## Fe2Pd3Cu in P4/mmm, tetragonal
r²SCAN results
magnetic moment per atom: 1.21 μB per atom

## Sc4Pt3Cu in R-3m, rhombohedral
r²SCAN results
heat of formation: -1.08 eV/atom

## BaW2P2 in I4/mmm
r²SCAN results
absorptive part of the interband relative permittivity at 3 eV: 20
absorptive part of the interband relative permittivity at 5 eV: 7.9

## Cs2LiRhH6 in P-3m1, trigonal
r²SCAN results
nearest-neighbour Rh–H distance: 1.67 Å
nearest-neighbour Li–H distance: 2.02 Å
nearest-neighbour Cs–H distance: 3.18 Å

## Sc8BiSb2 in C2/m, monoclinic
r²SCAN results
highest spin moment in any atom-centred sphere: 0.41 Bohr magnetons

## SOCl2 in P21/c
r²SCAN+rVV10 shifted to the HSE06 gap results
refractive index n for 589 nm light polarised at 23° to the c axis: 1.70
index of refraction along b at a wavelength of 589 nm: 1.98
n(589 nm) at 13° from the a axis: 2.00

## K4MnMo4O15 in P-3
r²SCAN+U results
mean K Bader volume: 19.5 Å^3
mean Mn Bader volume: 10.1 Å^3
mean Mo Bader volume: 10.4 Å^3
mean O Bader volume: 16.7 Å^3

## Rb2Bi(IO3)5 in Aem2, orthorhombic
r²SCAN results
E above hull: 0.0 meV per atom
cohesive energy: 3.02 eV/atom
ρ_calc: 5.17 g/cm³
ΔHf (incl. SOC): -0.697 eV/atom

## RbKSiTe2S in C2/m, monoclinic
r²SCAN+rVV10 results
calculated SOC-corrected minimum direct gap: 1.92 eV

## Yb6RuO12 in R-3
r²SCAN results
calculated band gap in the semiconducting spin channel: 3.69 eV

## Tl3Cd2VF9 in P-3m1
r²SCAN+U shifted to the HSE06 gap results
refractive index extrapolated to infinite wavelength: 1.78
clamped-ion dielectric permittivity ε(∞): 3.17
n(589 nm): 1.81
Δn(λ → ∞): 0.008
birefringence at 589 nm: 0.001
optical absorption edge at 1 μm⁻¹ (direct transitions only): 2.91 eV

## palmierite-type potassium strontium sulfate
r²SCAN results
E above hull: 0.0 meV per atom
cohesive energy: 4.70 eV/atom
ρ_calc: 3.32 g/cm³
measured: density = 3.32 g/cm³ (kalistrontite, X-ray density from cell)

## C14H14CuN8O12 in P-1
r²SCAN+rVV10 results
calculated E_gap: 1.88 eV

## CaMgSnF6 in P312, trigonal
r²SCAN results
CBM effective mass: 0.86 mₑ

## Ca5Sn2Sb in I4/mcm
r²SCAN results
E above hull: 10 meV per atom
cohesive energy: 3.33 eV/atom
ρ_calc: 3.72 g/cm³
ΔHf (incl. SOC): -0.896 eV/atom

## LaRuSbO6 in P312, trigonal
r²SCAN results
nearest-neighbour Sb–O distance: 1.99 Å
nearest-neighbour Ru–O distance: 2.00 Å
nearest-neighbour La–O distance: 2.46 Å